Calculated properties

## Co5Te4O11Cl4 (P-1)
r2SCAN+U+rVV10 results
crystallographic density D_x: 4.78 g/cm³
ΔE vs. competing phases: -4 meV/atom